First-principles data

Q: What does vdW-DF-cx give for Au3BaGa (space group I4mm) (remark: doubtful: it includes the strain energy of another functional's geometry)?
A: The E_form is -0.55 eV per atom.